{"compound": "monoclinic Ga8N2AsP3Sb2", "space_group": "C2", "method": "r²SCANh", "calculated direct gap E_g,dir [eV]": 1.595, "median optical transition energy E_med [eV]": 4.816}
{"compound": "ZnWO4", "space_group": "P2/c", "system": "at 5 GPa", "method": "DSH", "calculated direct gap E_g,dir [eV]": 5.271}
{"compound": "monoclinic Cd3BeS2Te2", "space_group": "Pm", "system": "+1.5% biaxial strain in the (001) plane, other dimensions held", "method": "HSE06 hybrid DFT", "calculated direct gap E_g,dir [eV]": 1.248, "hole conductivity effective mass (directional harmonic mean) [m₀]": 0.313, "strain energy per atom [meV/atom]": 3.806, "avg. in-plane stress (+ = tension) [GPa]": 1.674}
{"compound": "inverse spinel magnesium orthotitanate", "space_group": "Imma", "method": "GLLB-SC", "calculated direct gap E_g,dir [eV]": 5.005}
{"compound": "rhombohedral scandium indium sulfide (ScInS2)", "space_group": "R3m", "method": "M06-SX", "calculated direct gap E_g,dir [eV]": 2.458}
{"compound": "hexagonal CsPbGeO3F", "space_group": "P-6m2", "method": "r²SCAN0", "calculated direct gap E_g,dir [eV]": 5.538}
{"compound": "monoclinic C22H14N2", "space_group": "P2_1/c", "system": "at 1 GPa", "method": "r²SCAN0", "calculated direct gap E_g,dir [eV]": 3.619}
{"compound": "cubic LAO", "space_group": "Pm-3m", "system": "+2% biaxial strain in the (001) plane, other dimensions held", "method": "HSE06@PBE", "calculated direct gap E_g,dir [eV]": 5.149, "measured": "unstrained LaAlO3 (perovskite, R-3c): band gap 5.6 eV"}